formula  symmetry  method  result
Na4Ni3MnO8  C2/m  r2SCAN+U  conduction-band density-of-states effective mass 2.9 mₑ; effective density of states in the conduction band at room temperature 1.2e+20 cm⁻³; energy separation to the next conduction band of the same spin 0.29 eV; energy offset to the CBM of the other spin channel 1.55 eV; effective mass (holes) 2.3 mₑ; DOS effective mass m*$_{DOS}$ (holes) 3.1 mₑ
TiFeIr$_2$  P4/mmm  r2SCAN  reflectance at a wavelength of 450 nm 59 %; reflectance at a wavelength of 550 nm 59 %; reflectance at a wavelength of 633 nm 56 %; reflectance at a wavelength of 650 nm 55 %
Y$_3$Mg$_2$Ir$_2$PtZn  Amm2  r2SCAN  average Bader volume of Y 15.5 Å³; average Bader volume of Mg 6.7 Å³; average Bader volume of Ir 34.6 Å³; average Bader volume of Pt 35.5 Å³; average Bader volume of Zn 16.5 Å³
CrNi3Rh4  Pmma  r2SCAN  EFG V$_{zz}$ (Cr) -1.06 ×10²¹ V/m²; asymmetry parameter of the electric field gradient at Cr 0.58; Cr quadrupolar coupling magnitude 3.86 MHz; highest Cr NQR frequency 2.04 MHz